DFT results

| formula | case | functional | remark | d_avg of the bonds involved in the stretching mode [Å] | bond-parallel Cartesian force constant k∥ between the two bonded atoms [eV/Å²] |
|---|---|---|---|---|---|
| α-cristobalite SiO2(101) with a single-silanol density of 4.9 nm⁻² | band of the O-H stretch of OH bonded to Si (the higher in wavenumber of 2 such; one mode per cell) at the reacting site after the step O-SiMe3* + Al2Me6 → O-Al2Me5* + SiMe4 (earlier: SiMe3(NMe2) binds at O-H and loses NMe2 as HNMe2), 1.6 nm² per periodic cell | r²SCAN+rVV10 | the product may have lower forms | 0.960 | 50.6 |